Relaxed structures from a DFT study of an O dangling bond (backed by one Ge) near the interface of GeO2 on Ge(110)

They can include metastable forms and reference structures, such as a clean host or a free molecule. Learned potentials proposed many of the starting structures, and made any amorphous part.

A periodic cell (Ge254H7O142, charge -1), relaxed in HSE06:
403
Lattice="11.3532 12.0419 0 -11.3532 12.0419 0 -0.2367 0.3268 27.2834" pbc="T T T"
Ge -2.857 6.145 0.703
Ge 2.622 6.184 0.739
Ge -8.587 14.158 0.685
Ge 2.773 14.162 0.699
Ge -2.872 18.179 0.749
Ge -8.7 10.087 0.816
Ge -2.958 10.125 0.799
Ge 2.663 10.091 0.8
Ge 8.394 10.121 0.817
Ge -10.029 12.182 0.846
Ge 1.331 12.192 0.843
Ge 2.617 18.217 0.772
Ge 1.324 4.092 0.878
Ge -4.272 12.172 0.93
Ge 7.084 12.172 0.946
Ge -4.096 16.041 0.86
Ge 7.262 16.048 0.873
Ge 1.316 16.128 0.883
Ge -4.294 8.112 1.036
Ge 1.188 8.154 1.008
Ge -2.709 14.009 0.978
Ge 8.647 14.008 0.972
Ge 1.19 20.189 1.05
Ge 7.056 8.11 1.054
Ge 4.218 6.103 2.706
Ge -7.112 14.159 2.698
Ge 4.254 14.164 2.709
Ge 4.228 18.141 2.724
Ge -1.485 6.105 2.808
Ge -7.192 10.098 2.817
Ge -1.541 10.139 2.831
Ge 4.156 10.104 2.817
Ge -5.776 12.109 2.836
Ge -5.65 16.144 2.791
Ge 5.72 16.147 2.817
Ge -1.481 18.142 2.83
Ge -1.544 22.181 2.85
Ge -0.017 0.044 2.912
Ge -0.018 4.127 2.932
Ge -0.011 12.084 2.906
Ge 5.583 12.11 2.863
Ge -0.013 16.165 2.941
Ge -1.364 2.086 2.972
Ge -5.728 8.107 2.989
Ge -0.128 8.139 3.019
Ge 5.613 8.11 2.994
Ge -1.358 14.125 2.968
Ge -0.134 20.18 3.05
Ge -8.545 14.135 4.748
Ge -2.896 6.091 4.849
Ge 2.825 6.093 4.784
Ge -4.345 12.121 4.839
Ge 2.821 14.132 4.759
Ge 2.834 18.136 4.802
Ge 1.402 4.104 4.902
Ge 1.383 8.092 4.924
Ge -8.55 10.09 4.864
Ge -2.915 10.127 4.859
Ge 2.804 10.092 4.867
Ge 8.435 10.126 4.877
Ge -9.944 12.102 4.884
Ge 1.413 12.103 4.88
Ge 7.005 12.12 4.885
Ge -2.902 14.122 4.867
Ge 8.452 14.119 4.884
Ge -4.323 16.134 4.857
Ge 1.415 16.144 4.906
Ge 7.037 16.134 4.886
Ge -2.902 18.131 4.855
Ge 1.386 20.131 4.946
Ge -4.312 8.102 4.972
Ge 7.035 8.101 4.974
Ge 4.208 6.092 6.832
Ge -1.468 10.101 6.844
Ge -5.742 12.118 6.844
Ge -7.165 14.122 6.8
Ge 4.195 14.116 6.818
Ge 4.22 18.132 6.85
Ge -1.477 2.069 6.882
Ge -0.052 4.078 6.888
Ge -1.475 6.082 6.873
Ge -0.054 8.085 6.901
Ge -7.137 10.091 6.867
Ge 4.214 10.093 6.877
Ge -0.044 12.112 6.862
Ge 5.618 12.114 6.913
Ge -1.465 14.119 6.856
Ge -5.736 16.123 6.855
Ge -0.037 16.125 6.889
Ge 5.624 16.116 6.887
Ge -1.471 18.124 6.872
Ge -0.053 20.127 6.92
Ge -1.473 22.142 6.863
Ge -0.048 24.15 6.868
Ge -5.717 8.088 6.971
Ge 5.631 8.087 6.971
Ge 2.775 6.077 8.838
Ge -4.291 12.107 8.815
Ge -8.598 14.11 8.81
Ge -2.881 14.12 8.848
Ge 2.78 14.105 8.835
Ge -4.301 16.121 8.848
Ge 1.34 4.082 8.907
Ge -2.883 6.064 8.908
Ge 1.351 8.073 8.899
Ge -8.584 10.083 8.851
Ge -2.887 10.086 8.853
Ge 2.771 10.088 8.863
Ge 8.466 10.091 8.876
Ge -10.006 12.095 8.88
Ge 1.354 12.101 8.874
Ge 7.045 12.098 8.927
Ge 8.469 14.102 8.891
Ge 1.371 16.125 8.901
Ge 7.045 16.106 8.892
Ge -2.871 18.121 8.905
Ge 2.796 18.121 8.861
Ge 1.358 20.111 8.915
Ge -4.295 8.069 8.972
Ge 7.055 8.079 8.968
Ge 4.203 6.072 10.839
Ge -7.115 10.061 10.809
Ge -1.472 10.064 10.849
Ge 4.219 10.084 10.841
Ge -5.734 12.086 10.779
Ge -7.149 14.099 10.784
Ge -1.456 14.144 10.837
Ge 4.218 14.081 10.825
Ge -5.744 16.106 10.821
Ge -1.498 2.066 10.909
Ge -0.081 4.071 10.93
Ge -0.075 8.051 10.895
Ge -0.084 12.101 10.868
Ge -0.032 16.131 10.922
Ge 5.627 16.089 10.892
Ge 4.205 18.091 10.883
Ge -0.048 20.124 10.928
Ge -1.481 22.107 10.876
Ge -0.081 24.127 10.883
Ge -1.537 6.062 10.981
Ge -5.722 8.052 10.989
Ge 5.622 8.076 10.975
Ge 5.646 12.077 10.961
Ge -1.499 18.12 10.965
Ge -4.203 12.084 12.674
Ge 2.786 6.061 12.838
Ge 1.396 8.075 12.85
Ge -2.891 10.019 12.837
Ge -8.448 10.101 12.832
Ge 2.785 10.097 12.801
Ge -9.937 12.037 12.822
Ge 1.385 12.091 12.821
Ge -8.581 14.072 12.77
Ge -2.905 14.134 12.795
Ge 2.854 14.061 12.847
Ge 1.369 4.048 12.915
Ge 8.46 10.053 12.87
Ge 8.414 14.077 12.893
Ge -4.422 16.092 12.873
Ge 1.395 16.057 12.932
Ge 2.776 18.113 12.885
Ge 1.436 20.151 12.889
Ge -3.004 6.047 13.02
Ge 7.048 12.046 13.016
Ge 6.922 16.064 12.979
Ge -3.009 18.114 12.958
Ge -4.392 8.089 13.096
Ge 6.96 8.11 13.064
Ge -5.502 12.241 14.675
Ge -1.426 1.926 14.802
Ge -0.041 8.037 14.823
Ge -1.485 9.995 14.817
Ge -7.005 10.314 14.84
Ge 4.2 10.301 14.789
Ge -0.1 11.974 14.761
Ge -7.169 14.009 14.754
Ge -1.508 13.966 14.792
Ge -0.057 20.079 14.831
Ge -1.465 22.055 14.841
Ge -0.045 24.018 14.774
Ge -0.123 3.981 14.89
Ge -1.438 6.04 14.942
Ge 4.125 6.155 14.896
Ge 4.26 13.852 14.879
Ge -0.162 16.021 14.861
Ge -5.932 16.112 14.851
Ge -1.472 18.085 14.877
Ge 4.116 18.191 14.948
Ge 5.389 16.07 14.966
Ge 5.421 8.2 15.086
Ge -5.872 8.18 15.19
Ge 5.928 11.989 15.281
O -8.252 10.663 16.042
O 6.938 13.284 16.044
O 2.879 13.625 16.008
H -2.37 9.992 16.066
H 9.02 10.055 16.102
O -4.352 12.381 16.066
O -8.26 13.624 16.109
O -4.662 15.985 16.087
O 2.953 6.127 16.233
O 3.136 10.648 16.185
O 6.613 16.361 16.22
O 0.881 8.152 16.345
O 2.981 18.234 16.322
O 0.796 4.09 16.412
O 0.691 11.849 16.35
O -10.591 11.949 16.358
O 0.775 16.14 16.37
O -2.296 18.314 16.446
O 0.759 20.098 16.411
O -2.18 6.283 16.547
Ge -2.914 13.248 16.645
O 6.089 8.157 16.745
Ge -8.9 12.122 16.73
Ge 2.37 12.119 16.72
Ge 8.536 13.46 16.713
O 6.212 10.966 16.828
O -5.232 8.142 16.862
Ge 2.08 7.263 17.218
H -5.049 11.418 17.189
Ge 2.011 19.297 17.29
O -5.759 10.868 17.575
O -2.158 12.053 17.728
O -0.261 13.969 17.736
O -0.163 1.942 17.844
Ge 6.197 9.555 17.822
O 9.151 12.189 17.806
O 8.321 14.785 17.845
Ge -4.47 15.717 17.792
Ge 6.98 15.876 17.839
O -3.354 14.405 17.887
Ge 0.203 15.623 17.93
Ge 0.253 3.61 17.996
O 3.125 8.406 17.984
Ge -2.247 17.844 18.118
O 2.898 20.57 18.07
Ge -2.136 5.849 18.231
Ge -5.269 9.323 18.176
O -8.629 12.223 18.438
O 2.671 12.339 18.417
O 1.343 6.359 18.506
O -1.112 16.596 18.5
O -3.821 17.166 18.498
O -3.733 5.25 18.634
O -5.922 15.2 18.605
O 1.32 18.337 18.568
O -0.977 4.638 18.652
O 7.73 9.35 18.655
O 5.594 15.2 18.668
O -3.654 9.312 18.84
Ge -0.964 12.755 18.789
Ge 10.409 12.791 18.857
O 1.582 3.651 19.114
O 1.496 15.62 19.083
O 5.107 9.626 19.215
O -1.967 19.189 19.194
O -1.827 7.219 19.278
O 3.876 5.299 19.424
O 0.125 11.542 19.39
O 3.837 17.252 19.416
O 0.127 23.578 19.416
Ge 2.136 5.226 19.572
Ge 3.524 8.996 19.57
O -6.29 9.068 19.566
Ge 2.101 17.162 19.6
Ge -7.998 8.87 19.715
Ge -9.534 11.705 19.827
Ge 1.811 11.731 19.799
Ge -3.187 20.242 19.874
Ge -3.074 8.181 20.023
Ge -6.542 15.997 20.021
Ge 4.838 15.963 20.036
O -1.465 1.671 20.224
O 2.428 10.175 20.226
O -1.495 13.678 20.15
O -8.917 10.184 20.389
O -4.534 19.246 20.373
O -4.403 7.161 20.487
O 3.415 7.798 20.851
O 3.137 19.644 20.88
O -7.64 15.122 21.029
O 3.695 15.063 20.973
O -5.169 16.456 20.98
O 1.961 12.829 21.14
O -9.384 12.876 21.105
O 6.144 16.446 21.07
O 1.657 5.609 21.188
O 1.55 17.432 21.227
O -2.65 21.064 21.329
O -3.85 12.827 21.361
O 7.52 12.776 21.362
O -2.569 9.03 21.468
Ge -2.344 13.651 21.64
Ge -4.667 18.003 21.571
Ge -4.664 5.933 21.659
O -6.675 12.537 21.668
O 4.676 12.53 21.695
Ge 8.999 13.634 21.687
Ge -8.008 13.636 21.842
Ge 2.197 7.1 21.897
Ge 3.333 13.616 21.854
O -2.583 15.305 22.04
Ge 1.987 18.941 21.966
O -2.683 3.218 22.132
O 0.777 8.094 22.101
O -5.044 10.419 22.218
O 6.268 10.399 22.206
O 0.572 19.934 22.184
Ge 6.234 12.142 22.344
Ge -5.121 12.162 22.34
O -6 6.547 22.609
O 5.372 6.513 22.586
O -3.231 17.828 22.566
O -3.268 5.748 22.702
Ge 7.718 9.542 22.682
Ge -3.618 9.563 22.77
O -1.341 13.03 22.914
O 10.029 13.013 22.94
O 0.053 10.599 23.044
O 0.038 22.574 23.03
Ge -2.702 16.371 23.388
Ge -2.73 4.28 23.487
O 2.758 6.581 23.475
Ge 0.328 8.967 23.53
O -8.459 13.939 23.5
O 2.876 13.955 23.502
O 2.679 18.529 23.514
O 8.57 10.734 23.596
Ge 0.265 20.948 23.56
O -2.782 10.76 23.69
Ge 10.114 11.492 23.739
O -4.12 8.3 23.838
O 7.253 8.273 23.76
Ge -1.238 11.532 23.754
Ge 5.778 7.391 24.02
O -4.98 12.805 23.958
O 6.403 12.786 23.961
Ge -5.592 7.396 24.056
O -1.157 4.522 24.194
O -1.162 16.615 24.176
O -1.13 8.365 24.332
O -6.787 15.967 24.352
O 4.559 15.961 24.378
O -1.185 20.424 24.418
O -3.914 15.849 24.535
O -6.893 8.441 24.591
O 4.502 8.459 24.572
O 1.606 8.775 24.73
Ge -8.279 15.147 24.747
O 7.437 15.823 24.671
O 1.585 20.78 24.715
O 1.759 4.265 24.768
Ge 3.058 15.147 24.764
O 1.75 16.312 24.81
Ge 2.074 7.084 24.985
H -7.375 12.288 25.026
H 4.005 12.281 25.018
Ge 2.046 19.097 25.022
O 0.198 2.152 25.18
Ge 0.09 3.906 25.242
O 0.16 14.223 25.158
Ge 0.064 15.976 25.243
Ge -5.381 16.532 25.201
O -5.217 18.263 25.25
O -5.237 6.217 25.278
Ge -5.902 12.207 25.331
Ge 5.475 12.2 25.338
Ge 5.945 16.528 25.259
O 0.483 6.405 25.436
O -0.888 11.686 25.442
O 10.444 11.656 25.431
O 0.45 18.439 25.483
O -5.373 10.548 25.628
O 6.015 10.546 25.645
Ge -0.87 7.479 25.824
Ge -0.897 19.516 25.885
Ge -6.597 9.378 26.043
Ge 4.788 9.372 26.041
O -8.127 14.381 26.316
O 3.215 14.364 26.322
Ge -0.505 1.052 26.356
O -2.247 6.598 26.401
O 3.088 6.758 26.364
Ge -0.502 13.128 26.362
O -2.269 18.624 26.445
O 3.074 18.796 26.392
O -7.982 10.276 26.593
O 3.407 10.278 26.593
H -2.313 10.422 26.842
O -5.426 13.04 26.78
O 5.93 13.037 26.792
O -2.015 13.91 26.805
O 9.349 13.901 26.804
O -0.213 4.27 26.935
H 9.04 10.416 26.86
O -5.55 16.105 26.87
O 5.751 16.126 26.932
O -0.231 16.3 26.949
O -0.386 8.569 27.099
O -5.951 8.315 27.237
O 5.421 8.296 27.229
O -0.395 20.601 27.152
